Computed values

Within DFT-r2SCAN, Ag1 Ba4 Ir3 in Pm, No. 6 is found to have a second-order elastic constant C<sub>46</sub> of 0.6 GPa. Within r2SCAN+SOC, Mn1 Mo1 Rh1 Si1 in F-43m, No. 216 is found to have a Mo orbital moment for magnetization along the a axis of 0.007 μ_B, a Mn orbital moment for magnetization along the a axis of 0.017 μ_B and a Rh orbital moment for magnetization along the a axis of -0.005 μ_B. Within DFT-r2SCAN, As1 Nb1 Ni1 in Pnma, No. 62 is found to have an interband imaginary permittivity ε″ at 3 eV of 16 and an interband imaginary permittivity ε″ at 5 eV of 9.6. Within r2SCAN+rVV10, monoclinic EuI<sub>2</sub> is found to have a distance between the nearest europium and iodine atoms of 3.24 Å. PtCuZn2 in P4/mmm was studied in DFT-r2SCAN, where its cell volume per atom equals 13.4 Å3/atom. Within DFT-r2SCAN, Al5 Cu1 Hf1 in P4/mmm, No. 123 is found to have a D(E<sub>F</sub>) with spin-orbit interaction of 0.45 per eV per atom and a cohesion energy calculated with SO coupling of 4.23 eV atom⁻¹. Within DFT-HSE06, C1 Fr1 N1 O1 in Ima2, No. 46 is found to have a computed energy band gap of 5.46 eV. Zn2NiTa2O8 in C2/c was studied in r2SCAN+U, where its 300 K effective density of valence-band states N<sub>V</sub> equals 1.2e+20 per cm³, its separation of the two highest valence bands in the VBM spin channel equals 0.00 eV and its E<sub>VBM</sub> − E<sub>VBM</sub>(opposite spin) equals 0.25 eV. P2 Pm1 S7 Tl2 in C2/m, No. 12 was studied in r2SCAN+rVV10, where its electron effective mass equals 1.10 m_e. Ag3 Cu3 Zn2 in Amm2, No. 38 was studied in DFT-r2SCAN, where its cell volume per atom equals 14.3 Å3/atom. Within DFT-r2SCAN, Al2 Eu1 O8 Si2 in P-3c1, No. 165 is found to have a volume magnetization μ<sub>0M</sub> of 0.46 T. Ca2 Cu1 Rh1 in P2<sub>1</sub>/m, No. 11 was studied in DFT-r2SCAN, where its second-order elastic constant C<sub>44</sub> equals 28.6 GPa, its second-order elastic constant C<sub>55</sub> equals 23.1 GPa, its second-order elastic constant C<sub>66</sub> equals 27.2 GPa, its second-order elastic constant C<sub>15</sub> equals 3.6 GPa, its second-order elastic constant C<sub>25</sub> equals -3.3 GPa and its second-order elastic constant C<sub>35</sub> equals -7.0 GPa. Within DFT-r2SCAN, SrTi2Pt2 in I4/mmm is found to have an average interband dielectric loss factor ε″ over the 800–2500 nm band of 27. Na3Sr(CO3)(PO4) in P21 was studied in DFT-HSE06, where its computed smallest direct gap equals 6.26 eV and its computed band gap with SOC equals 6.26 eV. Within r2SCAN+rVV10 shifted to the HSE06 gap, Ta3PoI7 in P3m1 is found to have a refractive index in the long-wavelength limit of 2.91, an ε<sub>inf</sub> of 8.45, a RI at 589 nm of 3.11, a long-wavelength birefringence of 0.198, a birefringence at a wavelength of 589 nm of 0.129 and a photon energy hν at the 1 per micron onset of direct absorption of 1.18 eV. ordered SnTe<sub>0.8</sub>Se<sub>0.2</sub> in I4/mmm, No. 139 was studied in r2SCAN+rVV10 (remark: metallic, and in good metals electrons carry most of the heat), where its B/G equals 1.53, its v<sub>l</sub> equals 3.73 km s⁻¹, its shear-wave speed c<sub>s</sub> equals 2.20 km s⁻¹, its Debye sound velocity v<sub>D</sub> equals 2.44 km s⁻¹, its θ<sub>D</sub> equals 232 K and its κ<sub>L</sub>,min equals 0.46 W/(m·K). Within DFT-r2SCAN, Al1 P1 Pt5 in P4/mmm, No. 123 is found to have a mean Bader charge on platinum atoms of -0.50 e, a mean Bader charge on aluminum atoms of 2.19 e and a mean Bader charge on phosphorus atoms of 0.30 e. Within DFT-r2SCAN, Cu2 Sn2 Y1 in C2/m, No. 12 is found to have an interband imaginary permittivity ε″ at 0.5 eV of 18, an interband imaginary permittivity ε″ at 0.75 eV of 21, an interband imaginary permittivity ε″ at 1 eV of 22, an interband imaginary permittivity ε″ at 1.25 eV of 22, an interband imaginary permittivity ε″ at 1.5 eV of 24 and an interband imaginary permittivity ε″ at 2 eV of 23. Within DFT-r2SCAN, huntite-type PrGa<sub>3</sub>(BO<sub>3</sub>)<sub>4</sub> is found to have a distance between the nearest boron and oxygen atoms of 1.36 Å, a distance between the nearest gallium and oxygen atoms of 1.92 Å and a distance between the nearest praseodymium and oxygen atoms of 2.41 Å. Within DFT-r2SCAN, Ge2 Hf1 Nb1 Sb2 in P4mm, No. 99 is found to have a magnitude of C<sub>Q</sub>(Nb) of 45.9 MHz, a highest nuclear quadrupole resonance frequency of niobium of 7.65 MHz, a principal EFG component V<sub>zz</sub> at the Ge site of -14.9 ×10²¹ V/m², an electric field gradient asymmetry η at the germanium nucleus of 0.07, a magnitude of C<sub>Q</sub>(Ge) of 70.5 MHz and a highest nuclear quadrupole resonance frequency of germanium of 11.8 MHz. Au1 Ba1 Se3 in P2<sub>1</sub>/m, No. 11 was studied in r2SCAN+rVV10, where its CIELAB lightness L* equals 59, its colour parameter a* equals 10, its b* equals 5 and its chroma (C*<sub>ab</sub>) equals 11. Within r2SCAN+U, Cs3Rb2PuF9 in P-3m1 is found to have a computed energy band gap of 2.24 eV. Within DFT-r2SCAN, Ga9 Sc2 Y1 in P4/mmm, No. 123 is found to have a bulk resistivity times mean free path along the axis where the product is largest of 10.9 ×10⁻¹⁶ Ω m². Au1 K5 O2 Se1 in P4/mmm, No. 123 was studied in r2SCAN+rVV10, where its distance between the nearest gold and oxygen atoms equals 2.00 Å, its distance between the nearest potassium and oxygen atoms equals 2.54 Å and its distance between the nearest potassium and selenium atoms equals 3.46 Å. Within DFT-r2SCAN, Mn2 Pt1 Zr3 in P4/mmm, No. 123 is found to have a volume dependence of the magnetic moment, ∂ln m/∂ln V of 1.19 and a bulk modulus of elasticity of 89.6 GPa. Within r2SCAN+U, Mo2 O4 Zn1 in P-1, No. 2 is found to have a separation of the two highest valence bands in the VBM spin channel of 0.05 eV. Within DFT-r2SCAN, Ga1 Rh2 Ti1 in I4/mmm, No. 139 is found to have a cell volume per atom of 14.0 Å3/atom. Within DFT-r2SCAN, B4 Co3 Ni1 in Pm, No. 6 is found to have a real dielectric function ε<sub>1</sub>(633 nm) of -0.68 and an optical dielectric constant (imaginary part, 633 nm) of 27. Al24 Er4 Pt9 in P-1, No. 2 was studied in DFT-r2SCAN, where its mean Bader charge on erbium atoms equals 1.48 e, its mean Bader charge on platinum atoms equals -4.65 e and its mean Bader charge on aluminum atoms equals 1.52 e. Cu2 Sn3 in R-3c, No. 167 was studied in DFT-r2SCAN, where its mean Bader charge on copper atoms equals -0.36 e and its mean Bader charge on tin atoms equals 0.24 e. Cu2 F8 In1 in I422, No. 97 was studied in DFT-r2SCAN, where its bulk resistivity times mean free path along the axis where the product is largest equals 67.5 ×10⁻¹⁶ Ω m² and its spin polarization of the current equals 100 %. Within DFT-r2SCAN, YZr5O12 in P1 is found to have a magnetic moment per atom of 0.06 Bohr magnetons per atom.